| crystal | symmetry | case | method | remark | result |
|---|---|---|---|---|---|
| Ba₂LaIrO₆ | C2/m | - | BEEF-vdW | - | magnetization M 0.20 Bohr magnetons per atom |
| ordered Ba₀.₅Sr₀.₅In | R3m | - | DFT (r2SCAN) | - | calculated band gap 0.00 eV |
| ZnSnCl₆ | R3̄ | - | DFT (r2SCAN) | - | bulk modulus 33 GPa |
| C₁₀H₄F₃NO₂S | P2₁/c | at 2 GPa | rVV10 | doubtful | directional harmonic mean hole mass ⟨1/m_h*⟩⁻¹ 4.534 mₑ |
| SrGaBi2 | P4/mmm | - | PET-OMAD-S (machine-learned potential) | - | average volume per atom 28.4 Å³ per atom |
| NbCo₂ | P6₃/mmc | -4.5% biaxial strain in the (10-10) plane | DFT (r2SCAN) | doubtful | E(ε) − E(0) 41.16 meV/atom; direction-averaged in-plane stress σ_ip (positive for tension) -12.37 GPa |
| TiMnCoGa | F-43m | - | DFT (PBEsol) | - | C12 152.1 GPa; C44 121.9 GPa; largest single-site spin moment (m_max) 0.914 μB; MCA energy (positive for easy-axis anisotropy) 0.000 meV/atom; MCA energy density (+ easy axis, − easy plane) 0.000 MJ/m³; orbital part of the moment on the most strongly magnetic element 0.046 μB |
| Ni₃Fe | Pmmn | -2% biaxial strain in the (001) plane | EAM (force field) | - | E(ε) − E(0) 6.812 meV/atom; direction-averaged in-plane stress σ_ip (positive for tension) -4.947 GPa |